* wurtzite GaN (space group P6_3mc), N vacancy complexed with Cd at the Ga position (VN–CdGa), most favourable atomic arrangement for each defect charge: r2SCAN meta-GGA (remark: not checked against measurements) lowest eigenvalue of the elastic dipole tensor in charge state 0 (positive for lattice expansion) 0.2 eV, median of the three elastic dipole tensor eigenvalues for the defect with charge 0 (positive when the crystal tends to expand) 4.1 eV, P1 in the 0 charge state (elastic dipole principal values ordered P1 ≥ P2 ≥ P3, positive for dilatation of the crystal) 5.3 eV